First-principles data

metathesis reaction VCl4 + AlH3 → VHCl3 + AlH2Cl in the gas phase / ωB97X-D3(BJ) / S(products) − S(reactants) at 298 K and 1 bar: 33.1 J/(mol K) / change in zero-point energy on reaction: 2.2 kJ mol⁻¹
a-HfO2 with a surface OH coverage of 6.7 per nm², reaction O-[C3H9Si]* + MoO2Cl2 → O-MoOCl2(O[C3H9Si])* at a full inhibitor layer of (dimethylamino)trimethylsilane (bound by SiMe3(NMe2) + H* → SiC3H9* + C2H7N; 2.5 per nm²), lateral cell area 1.19 nm², under 10 Pa of gas / transition-state theory on rev-vdW-DF2//r²SCAN+rVV10 (remark: not checked against measurements; an unconfirmed saddle; one patch of a glass that a learned potential made; with estimated vibrations) / log10 of the rate constant from the adsorbed state in s⁻¹ at 400 °C: 2.7
amorphous Si3N4 with 4.3×10¹⁴ cm⁻² NH2 and 4.3×10¹⁴ cm⁻² NH, reaction [CH3O3S]* + Mo(CO)6 → [CH3O3S]Mo(CO)5* + CO at a full inhibitor layer of methanesulfonic acid (bound by MeSO3H + NH2* → CH3SO3* + NH3; 3.4 per nm²), less one molecule per cell,, 1.16 nm² supercell / r²SCAN+rVV10 (remark: not checked against measurements; its edge-sharing tetrahedra may be unusually reactive; one patch of a glass that a learned potential made; the slab has a lower form) / ΔE_TS (vs. separated reactants): 0.91 eV / activation energy from the adsorbed state: 1.61 eV / ΔE_r for forming the adsorbed products from the non-interacting reactants: 0.66 eV / energy of the separated products relative to the separated reactants: 0.66 eV
amorphous SiO2 with 4.1 OH per nm², C atom (bonded to 3 H and Al; C-Al 1.96 Å; one of 2 alike) of intact adsorbed AlMe3, coverage 0.69 per nm² / r²SCAN ΔSCF on r²SCAN+rVV10 geometries (remark: not checked against measurements; one small patch, and a learned potential made the glass; the surface is metastable, as it has a lower form; at best metastable, as a reacted form is lower) / C 1s binding energy shift relative to C bonded to 3 H and Al in gas-phase trimethylaluminum: -1.37 eV / C 1s XPS binding energy shift due to initial-state effects, relative to C attached to 3 H and Al in trimethylaluminum (TMA) vapor: -0.87 eV / final-state (screening) part of the C 1s shift (relative to C bonded to 3 H and Al in gaseous AlMe3): -0.50 eV
TiSi2 (Fddd, #70), vacancy-mediated migration of Rh, Ti-site substitutional–vacancy pair, vacancy also on the Ti site, a shortest and c longest axis / optB86b-vdW on r²SCAN geometries (remark: the same calculation in r2SCAN missed its lab check; an upper bound) / activation energy of diffusion at a fixed vacancy concentration: 3.48 eV
reaction Ti(N(CH3)2)3Cp(NH)* + H* → Ti(N(CH3)2)2Cp(NH)* + HN(CH3)2* on N/Ti-terminated TiN(100) / optB88-vdW//rev-vdW-DF2 (remark: the same calculation in rev-vdW-DF2 missed its lab check; a lower path, on which other bonds change too, may exist) / reaction barrier referenced to the separately adsorbed reactants: 0.62 eV
interstitial H atom close to the interface of HfO2/SiO2 with Si0.75Ge0.25(001) pseudomorphically strained to Si, 0.4 Å from interface 4 on the Si0.75Ge0.25 side, bottom Si0.75Ge0.25(001) surface in contact with SiO2, bound to 2 Si in the +1 charge state and 1 Si in the -1 state / hybrid DFT (HSE06) (remark: one site in one model; a metastable level; this method missed its lab check) / energy of the +1/0 transition level relative to the valence-band edge of Si0.75Ge0.25: 0.73 eV / energy from the +1/0 defect transition level up to the Si0.75Ge0.25 CBM: 0.19 eV / E_t − E_v (+1/0), a-HfO2: 4.23 eV / trap level (+1/0) below E_C of a-HfO2: 1.33 eV / E_t − E_v (+1/0), a-SiO2: 4.80 eV / trap level (+1/0) below E_C of a-SiO2: 2.67 eV
B1 MgO, N incorporated on the O sublattice (N_O), charge state -1, free-carrier scattering neglected / r²SCAN + T-matrix and Boltzmann transport (remark: this method missed its lab check on dopants that give free carriers; the defect's scattering is probably a little low) / κ_L at 300 K with 1 × 10¹⁷ defects/cm³: 53.8 W/m·K / 300 K lattice thermal conductivity at a defect density of 1E18 cm-3: 53.7 W/m·K / κ_ph (T = 300 K, n_def = 1 × 10¹⁹ cm⁻³): 53.5 W/m·K / lattice contribution to the thermal conductivity at 300 K with 1 × 10²⁰ defects per cm³: 51.1 W/m·K / lattice thermal conductivity κ_L (300 K, 1e21 defects/cm³): 40.3 W/m·K
Cu (Fm-3m, #225), C_i–Cl_Cu defect pair, 108-site supercell, pair distance 2.74 Å, no shared host neighbors, C coordinated to 5 Cu / PBEsol on rescaled r²SCAN geometries (remark: not checked against measurements) / pair binding energy (positive when binding is favorable): -0.364 eV
bare wurtzite ZnO(10-10), ordered monolayer of the phosphonic acid C8H19O3P (R-PO(OH)2 → RPO3H* + H*, R = octyl, H* on a surface anion), 3.98 molecules per square nanometre, with 2 in the computational cell / rev-vdW-DF2 (remark: this kind of calculation missed its lab check; such changes were mostly too negative; a proton has passed between the heads, so the equation gives their average form) / ΔΦ (vacuum level shift, no band bending): -0.29 eV
dissociative electron capture by RuH2(PF3)4 in the gas phase giving RuH2(PF3)3 + PF3⁻ / r²SCAN-D4//ωB97X-D3(BJ) (remark: not checked against measurements) / thermochemical threshold at 0 K: 2.16 eV
Os (P6_3/mmc, #194), coherent (10-11) twin boundary / DFT (r2SCAN) (remark: rough) / dilatation normal to the fault plane: 0.06 Å
Rh (Fm-3m, #225), stretched equally in all directions within (110), thickness unconstrained / DFT (r2SCAN) (remark: run without spin, though a magnetic state lies lower at the highest stress) / average in-plane true stress at 0.8% biaxial strain: 4.50 GPa / average in-plane true stress at 2% biaxial strain: 10.7 GPa / average in-plane true stress at 4% biaxial strain: 19.3 GPa / average in-plane true stress at 6% biaxial strain: 26.0 GPa / average in-plane true stress at 8% biaxial strain: 31.0 GPa
amorphous InGaZnO_x (In/Ga/Zn molar ratio 2/3/1), Ga atom (bonded to 4 O; 2.72 Å from the defect) at interstitial H (charge +1; as a hydroxyl; nearest metals Ga at 2.6 Å, In at 2.6 Å, Ga at 2.7 Å, In at 2.8 Å and In at 3.0 Å) / HSE06 on r²SCAN geometries (remark: such values missed their lab check; a learned potential made the glass) / C_Q (e²qQ/h) of ⁷¹Ga: 16.3 MHz
H/Si(001)-(2×1), H-covered everywhere but the reaction site, reaction AsH2C(CH3)3(g) → AsHC(CH3)3* + H* (dissociative adsorption) at neighbouring atoms of two dimers in one row (bare Si and bare Si), 2.36 nm² surface cell / RPBE//r²SCAN+rVV10 (remark: not checked against measurements) / energy of adsorption before reaction, with negative values for bound states: -0.43 eV / energy of reaction, from isolated reactants to product: -2.03 eV
the reaction Ni(tmeda)Cl2(g) + 2 SiH3N(CH3)2(g) → NiSi(s) + tmeda(g) + 2 CH3NCH2(g) + SiCl2(g) + 4 H2(g), tmeda: tetramethylethylenediamine / rev-vdW-DF2 (remark: this method missed its lab check, putting depositions too far uphill) / electronic energy change of the reaction, ΔE: 2.21 eV / ΔG_rxn (200 °C, each gas at 1 bar): -1.67 eV / ΔG_rxn (300 °C, each gas at 1 bar): -2.35 eV / ΔG_rxn (400 °C, each gas at 1 bar): -3.04 eV
reaction N2H4* → 2 NH2* on Ru(0001) precovered with 1.9 (EtCp) per nm², surface cell area 1.59 nm² / optB88-vdW//rev-vdW-DF2 (remark: not checked against measurements) / ΔE of reaction with adsorbates at infinite separation: -1.86 eV
(Ca, W) co-doped monoclinic ZrO2 (P21/c) with 6.25% Ca and 6.25% W on the cation sites, fully relaxed, single Zr28Ca2W2O64 SQS / r²SCAN+rVV10 / direction-averaged clamped-strain static permittivity: 20.9 / lowest principal low-frequency permittivity at constant strain, electronic plus ionic: 16.8 / second-largest principal static permittivity at constant strain: 22.4 / greatest principal value of the static relative permittivity tensor at zero strain change: 23.6
clean Si(001)-(2×1), reaction S (adatom) + Si (top layer) → S (top layer) + Si (adatom) (an adatom's exchange into the top layer), 2.36 nm² surface cell / transition-state theory on HSE06-D3(BJ)//r²SCAN+rVV10 (remark: not checked against measurements; a bare dimer is flat rather than buckled in some state; its electronic state is in doubt) / log10 of the rate constant in s⁻¹ at 400 °C: -2.2 / log10 of the rate constant in s⁻¹ at 600 °C: 1.3 / log10 of the rate constant in s⁻¹ at 800 °C: 3.5 / log10 of the rate constant in s⁻¹ at 1000 °C: 5.0
amorphous Ru20Si80, melt-quenched, atoms at rest / LDA + Kubo-Greenwood on PBEsol geometries (remark: the same calculation in r2SCAN missed its lab check on glasses; the true value may be far higher, owing to localization; such Si-rich glasses come out far too low; not fully relaxed; a learned potential made the glass) / residual electrical resistivity ρ_res: 330 μΩ-cm
formation of Ir* and F* from IrF* on the Si-terminated IrSi(011) slab (bulk lattice parameters b < a < c) / harmonic transition-state theory on rev-vdW-DF2 (remark: this method missed its lab check on barriers; the saddle has no imaginary mode on a rigid slab; an earlier saddle may be higher) / log10 k_f(200 °C) in s⁻¹: 6.4 / log10 k_f(300 °C) in s⁻¹: 7.3 / log10 k_f(400 °C) in s⁻¹: 8.0 / 300 °C reverse rate constant per site at unit coverages, log10(k/s⁻¹): -1.2
Ti(OMe)4 adsorbed on Si0.5Ge0.5(100)-(2×1), with one H on each dimer atom, not dissociated, surface concentration 0.82E14 cm-2 / r²SCAN+rVV10 (remark: one random arrangement of the alloy) / shortest non-bonded adsorbate Ti to surface H distance: 2.84 Å / largest change in Ti-O bond length on adsorption: 0.034 Å / largest change in C-O bond length on adsorption: 0.014 Å
gas-phase dissociation WO2(OiPr)2 → WO2(OiPr) + OiPr / r²SCAN-D4//ωB97X-D3(BJ) (remark: not checked against measurements) / ΔE_diss(0 K): 4.71 eV
anatase TiO2 (I41/amd), Al on Ti's site, charge +1, spin 1, about Cs symmetry, nucleus: O with 1 Al at 1.98 Å and 2 Ti at 2.10 to 2.28 Å, with the most spin, mean of 2 alike / PBEsol on HSE06 geometries (remark: a lower, rearranged state exists) / Fermi contact hyperfine coupling a_iso of ¹⁷O: -12.5 MHz / b(¹⁷O) in A∥ = a + 2b: -49.4 MHz / nuclear quadrupole coupling constant of ¹⁷O: -9.87 MHz / Voronoi spin population of the atom: 0.679 electrons